We ran r2SCAN on Bi on Si's site in Si2N2O [Cmc21] (net spin 1 μB at charge 0 and 0 μB at charge -1) (remark: such energies were too low in their lab check) and found that its vertical emission energy if radiative (electron capture at charge 0) is 2.71 eV, its vertical photoionization energy (electron release from charge -1) is 4.72 eV, its vertical emission energy if radiative (hole capture at charge -1) is 0.91 eV and its vertical photoionization energy (hole release from charge 0) is 2.91 eV.